First-principles data

According to HISS, interstitial O near the interface of Al2O3 on cation-terminated In0.5Ga0.5As(001) (6.0 Å into the In0.5Ga0.5As from interface 2, the lower cation-terminated (001) face of In0.5Ga0.5As against Al2O3, bonded to 1 As + 1 Ga + 1 In at charge +2, bonded to 2 Ga + 2 In at charge -2) (remark: one site in one model; shallow levels aren't counted; its depth differs with its charge) has a q(E_F = E_VBM), In0.5Ga0.5As of 2 e and an equilibrium charge state with E_F at the conduction band edge of In0.5Ga0.5As of 0.00 e.
According to harmonic transition-state theory on RPBE//rev-vdW-DF2, MoBr* dissociation into Mo* and Br* on the Si-terminated (10-11) surface of hexagonal MoSi2 (remark: no saddle, and the path may rise further) has a log10(k_1/s⁻¹), forward step, T = 200 °C of 2.5, a log10(k_1/s⁻¹), forward step, T = 300 °C of 4.4 and a log10(k_1/s⁻¹), forward step, T = 400 °C of 5.6.
At the transition-state theory with Eckart tunneling on PW6B95-D3(BJ)//ωB97X-D3(BJ) level, the protonolysis reaction AlH(CH3)2(g) + PH3(g) → AlH(CH3)(PH2)(g) + CH4(g) (remark: the same calculation in ωB97M-V missed its lab check on rates) shows a log10 of the high-pressure-limit rate constant (cm³ molecule⁻¹ s⁻¹) at 100 °C of -24.6, a log10 of the high-pressure-limit rate constant (cm³ molecule⁻¹ s⁻¹) at 200 °C of -22.3, a log10 of the high-pressure-limit rate constant (cm³ molecule⁻¹ s⁻¹) at 300 °C of -20.7 and a log10 of the high-pressure-limit rate constant (cm³ molecule⁻¹ s⁻¹) at 400 °C of -19.5.
At the PBEsol ΔSCF on r2SCAN geometries level, Al on Si's site next to interstitial H in HfSiO4 (I41/amd) (charge 0, atom: Al with 4 O at 1.70 to 1.80 Å, part of the defect) (remark: such values missed their lab check, which had only other elements) shows an Al 2p core-level binding energy shift relative to substitutional Al on the Si site in charge state -1 of 0.81 eV.
At the r2SCAN meta-GGA level, the recoil ejection of HfBr from the surface of a-HfO2 with OH at 6.7 per nm², then bromine-substituted (Br for OH, 0.8 per nm²) (entire HfBr fragment knocked perpendicularly away from the surface, initially held by 6 Hf–O bonds with its Hf atom 2.37 Å lower than the highest atom, lateral cell area 1.19 nm², 0 K) (remark: not checked against measurements; a learned potential made the glass) shows a neutral HfBr removal energy at frozen geometry of 20.94 eV.
At the DD-PBE0 on HSE06 geometries level, a S substitutional on N (S_N) in 2H-AlN (charge 0, spin 1/2, about Cs symmetry, nucleus: N with 4 Al at 1.86 to 1.90 Å, 1.88 Å from the atom with the most spin, mean of 2 alike) shows a ¹⁴N isotropic hyperfine coupling constant of 36.8 MHz, a nitrogen-14 anisotropic hyperfine parameter (A∥ − a)/2 of 2.19 MHz, a ¹⁴N quadrupole coupling constant e²qQ/h of -0.46 MHz and a site spin magnetisation (Voronoi-cell integration) of 0.058 electrons.
At the rev-vdW-DF2 level, RuCl2(CO)(a) → RuCl(CO)(a) + Cl(a) on RuAl(110)-Al/Ru (remark: this method missed its lab check) shows a reaction barrier measured from the adsorbed reactant of 0.15 eV.
According to harmonic transition-state theory on rev-vdW-DF2, Si3H8* dissociating to SiH3SiHSiH3* + H* on Co/Si-terminated CoSi(100) at 2.6 acac/nm² (1.56 nm² cell, acac: acetylacetonate) (remark: this method missed its lab check on clean surfaces' barriers; an adsorbate has partly split; it may split as it lands) has a log10(k_1/s⁻¹), forward step, T = 200 °C of 11.1, a log10(k_1/s⁻¹), forward step, T = 300 °C of 11.5 and a log10(k_1/s⁻¹), forward step, T = 400 °C of 11.8.
According to r2SCAN+rVV10, a free-standing (111) film of 6 cation layers cut from polar orthorhombic (Pca21) ZrO2 (polar axis c, with 1 × (OH⁻ added on the positive face and H⁺ added on the negative face), doped with 1 Sr for Zr and 1 O vacancy per 46 Å² cell, dopants in the outermost cation layer at the polarization's positive face) (remark: not checked against measurements; includes a lasting rearrangement of the host) has an average ECN of Sr of 6.6, a mean distance from Sr to its bonded neighbours of 2.512 angstrom, an average q_Bader(Sr) of 1.63 e, a smallest separation between strontium and a vacant oxygen site of 3.44 angstrom and an average change in bond vectors far from the dopants of 0.01 angstrom.
At the LAK on r2SCAN geometries level, an O atom (bonded to 1 In and 2 Ga; 3.00 Å from the defect) at an O vacancy (charge +2; the missing O was bonded to 1 In and 2 Ga; nearest metals Ga at 2.2 Å, In at 2.3 Å, Ga at 2.7 Å, Ga at 2.9 Å and Ga at 3.3 Å) in a-InGaO (In:Ga = 1:5) (remark: such values missed their lab check; a learned potential made the glass) shows a ¹⁷O NMR quadrupolar coupling parameter C_Q of 5.55 MHz.
According to ωB97M-V//r2SCAN+rVV10, the reaction O-H* + GaMe3 → O-GaMe2* + CH4 (first ligand exchange) on hydroxylated bixbyite In2O3(111), OH_br density = 3.4 nm⁻² (br = bridging) (1.78 nm² slab cell) (remark: not checked against measurements) has an E_ads of the unreacted molecule (negative = bound) of -1.54 eV, an energy of the separated products relative to the separated reactants of -1.43 eV, an overall reaction energy at the best site found, separated reactants to separated products of -2.05 eV, a reaction energy from separated reactants to adsorbed products, before desorption of -1.66 eV and a desorption energy of the gaseous product of 0.23 eV.
At the r2SCAN meta-GGA level, an additional O atom in a-Ru50Ti50 (1 cell, minimum-energy site, neighbor distances d(Ti) = 1.92, 1.98, 2.06, 2.09 Å, excl. ZPE) (remark: not checked against measurements; a learned potential made the glass) shows a solution energy per atom at the most stable site relative to triplet O2 gas of -4.18 eV.